Computed values

Formula, Theory, Shortest Ni-Ni bond length at the adsorbate/surface interface [angstrom], Shortest Cl–Ni bond length between adsorbate and surface [angstrom], Longest Ni–C bond in the adsorbed species [angstrom], C–H bond distance in the adsorbate [angstrom], r(C–C) within the adsorbate [angstrom], Ni–Cl bond distance in the adsorbate [angstrom]
Ni(C2H4)Cl adsorbed on the Ni(111) surface, rev-vdW-DF2, 2.35, 2.33, 2.01, 1.09, 1.40, 2.33